Computed values

crystal; space group; system; functional; result; observed
(0001) CoNi2 surface; P-3m1; 6.0 Å thin film; DFT (PBEsol); net moment 1.1 μB per atom; -
cubic HgTe; F-43m; -; DFT (PBEsol); "density 7.875 g/cm³; mean distance to the nearest neighbour 2.822 Å; mean distance from Hg to its 4 nearest neighbours 2.822 Å"; density 8.081 g/cm³ (single crystal, 290 K)
Ta3NbC4; P-6m2; neutral Va_{Nb}, 32-atom supercell; DFT (PBE); density of states within about 0.4 eV of the Fermi level 0.313 states/eV per atom; -
(001) Ni3Ga2Sb2 surface; C2/m; 10.3 Å thin film; DFT (PBE); "mean distance to the nearest neighbour 2.429 Å; distance between the film's outermost nuclei 7.685 Å; shortest distance between two atoms 2.362 Å"; -